{"compound": "AlCu2Mn Heusler alloy", "space_group": "Fm-3m, no. 225", "method": "r2SCAN+rVV10", "cohesive energy [eV atom⁻¹]": 4.09}
{"compound": "Na2SO3 (sodium sulfite)", "space_group": "P-3, no. 147", "system": "r²SCAN-relaxed geometry", "method": "RPA", "cohesive energy [eV atom⁻¹]": 3.86, "expt.": "cohesive energy 2364 kJ/mol (enthalpy of atomisation at 298.15 K)"}
{"compound": "RhGe", "space_group": "Pnma", "method": "r²SCAN", "cohesive energy [eV atom⁻¹]": 5.21}
{"compound": "Ce7Ni3", "space_group": "P6_3mc, no. 186", "method": "r2SCAN+rVV10", "remark": "it relaxed far from the starting structure", "cohesive energy [eV atom⁻¹]": 4.61}
{"compound": "La4InSbS9", "space_group": "P41212", "method": "r2SCAN+rVV10", "cohesive energy [eV atom⁻¹]": 5.23}
{"compound": "Sn3Zr5", "space_group": "P6_3/mcm, no. 193", "method": "r²SCAN", "cohesive energy [eV atom⁻¹]": 5.41}
{"compound": "PdSe (palladium(II) selenide)", "space_group": "P4_2/mbc, no. 135", "method": "r2SCAN+rVV10", "cohesive energy [eV atom⁻¹]": 3.95}
{"compound": "LuFe2O4", "space_group": "R-3m", "method": "r²SCAN", "cohesive energy [eV atom⁻¹]": 5.91}
{"compound": "pyrochlore La2Hf2O7", "space_group": "Fd-3m", "method": "r²SCAN", "cohesive energy [eV atom⁻¹]": 7.53}
{"compound": "EuK2Se5Si", "space_group": "P2_1/c, no. 14", "method": "r²SCAN", "cohesive energy [eV atom⁻¹]": 3.64}
{"compound": "Eu3Fe5O12 garnet", "method": "r2SCAN+rVV10", "cohesive energy [eV atom⁻¹]": 5.66}
{"compound": "LiNO3 (lithium nitrate)", "space_group": "R-3c, no. 167", "method": "r²SCAN", "cohesive energy [eV atom⁻¹]": 3.98}